First-principles data

Calculations on BaPbWO6 (P312) with PBEsol yield a static dielectric constant κ of 26.4.
Calculations on As2SO6 (C2/c) with r2SCAN yield a static dielectric constant κ of 8.1.
Calculations on NaLiSrSiO4 (#82) (-1% (001) biaxial strain) with r2SCAN+D4 yield a static dielectric constant κ of 8.9.
Calculations on SrHfF6 (#166) (with the lattice vectors of SrTiF6) with r2SCAN yield a static dielectric constant κ of 11.8.